Calculated properties

Formula	Space group	Functional	Result
InSnAsO6	P-31c	r2SCAN+rVV10	shear modulus G 90 GPa; elastic modulus 231 GPa
Ga2Ti4N3	R-3m	r²SCAN	E$_{f}$ -1.45 eV/atom
trirutile-type nickel tantalate (110) surface	-	r²SCAN	non-dissociative H$_{2}$ adsorption energy with the r2SCAN functional -0.26 eV
Sr5Al5Ge	P-6m2	r2SCAN+rVV10	shear modulus G 24 GPa; elastic modulus 60 GPa